DFT results

## Ag₂InLaSi in I4mm, tetragonal
PET-OMat-S (machine-learned potential) results
volume: 22.4 Å³ per atom

## CaMgSe₃Sr in C2/c, monoclinic
GGA-PBEsol results
volume: 25.2 Å³ per atom

## CuP₃Pb₂ in Imm2, orthorhombic
r²SCAN results
volume: 24.5 Å³ per atom

## BaSrHf2O6 in R3
optB88-vdW results
volume: 15.6 Å³ per atom